bare W(110) versus amorphous Si3N4 with 4.3 NH2 and 4.3 NH per nm², initial uptake of tetrakis(dimethylamido)hafnium after the inhibitor bis(dimethylamino)dimethylsilane (100 Pa; a full layer wherever it stays), precursor at 10 Pa
functional: transition-state theory on optB88-vdW//r²SCAN+rVV10 (no better than guessing on published processes)
remark: r2SCAN+rVV10 missed its lab check on sticking probabilities; first steps on ideal surfaces, not a film's selectivity; one patch of a glass that a learned potential made; the slab has a lower form; this approach missed its lab check on selectivity; uptake on W(110) may be too high
log10 of the uptake rate on W(110) over that on Si3N4 (150 °C): -19.2
log10 of the uptake rate on W(110) over that on Si3N4 (250 °C): -15.9
log10 of the uptake rate on W(110) over that on Si3N4 (350 °C): -13.3